| formula | symmetry | system | theory | energy difference ΔE with respect to the P$\bar{3}$c1 ordered configuration [meV per atom] |
|---|---|---|---|---|
| Mg$_4$Nb$_2$O$_9$ | #150 | P321 configuration, 8% heteroatomic pairs | MACE-MPA-0 (machine-learned potential) | 119.7 |